DFT results

- polar orthorhombic Hf0.25Zr0.75O2 (space group 29) with a cation-site Ti fraction of 6.25%, zero stress, one Zr23Hf7Ti2O64 special quasirandom structure (SQS): r²SCAN+rVV10 average effective coordination number of Ti 5.8, average length of bonds to Ti 2.010 Å, average effective coordination number of Zr 6.7, average length of bonds to Zr 2.143 Å, average effective coordination number of Hf 6.8, average length of bonds to Hf 2.131 Å
- bare Cu(110), ordered monolayer of the carboxylic acid C7H6O2 (R-COOH → RCOO* + ½ H2, R = phenyl), 4.46 molecules per nm², 2 per cell: rev-vdW-DF2 (remark: this kind of calculation missed its lab check; such tilts were far too large) avg. tail tilt vs. surface normal 21 degrees
- iridium monosilicide (Pnma), phosphorus trapped by the silicon vacancy: r2SCAN (remark: not checked against measurements; the lowest interstitial has a host atom off its site, which may take a high barrier to reach; in the undisturbed crystal it would dissolve less, bind to vacancies more strongly and perhaps move faster) log₁₀ c_v for 50% P trapping at 100 °C (c_v in vacancies per host atom) -70.0, log₁₀ c_v for 50% P trapping at 400 °C (c_v in vacancies per host atom) -38.7, log₁₀ c_v for 50% P trapping at 800 °C (c_v in vacancies per host atom) -24.2
- attack of aqueous OH⁻, accompanied by N(CH3)4⁺, that breaks the Ge–Ge bond of the Ge cluster model GeH(GeH3)(OH)-GeH3, associative mechanism, 3 additional explicit waters, preformed etchant complex at 1 mol/L: ωB97M-V/C-PCM//B3LYP-D4 (remark: this method missed its lab check; the change with temperature is unreliable; ωB97M-V's barriers for Ge and SiGe are far above those from measured etch rates) log10 of the reaction rate per bond in 1/s from the Eyring equation at 80 °C with the preassociated etchant complex at 1 M 3.5